First-principles data

crystal & system & theory & remark & result \\
\hline
freestanding (001)-oriented tetragonal ZrO$_2$ (P42/nmc) thin film with a thickness of 6 cation layers & indexed in a 3.6 × 3.6 × 5.2 Å basis, double-sided NH$_3$ adsorption, 1 per side per 26 Å² cell & r²SCAN on r²SCAN+rVV10 geometries & not checked against measurements; the film left that phase as it relaxed, and what it became depends on the search & excess energy per surface area (mean of both faces, relative to the crystal and free NH3 at 0 K) 0.587 J/m²; energy relative to the bulk monoclinic (P21/c) phase and free NH3 at 0 K 237.6 meV per cation \\
slab model of the orthorhombic Pca21 Hf$_{0.5}$Zr$_{0.5}$O$_2$ (001) surface (free-standing, 6 cation layers) & c is the polar axis, cation planes alternate between Hf and Zr, top and bottom surfaces each gain 1 HCl per cell (26 Å²), face names follow the as-cut polarization & PBEsol on r²SCAN+rVV10 geometries & not checked against measurements; the film left that phase as it relaxed, and what it became depends on the search & excess energy per surface area (mean of both faces, relative to the crystal and free HCl at 0 K) 0.266 J/m²; energy relative to the bulk monoclinic (P21/c) phase and free HCl at 0 K 128.9 meV per cation \\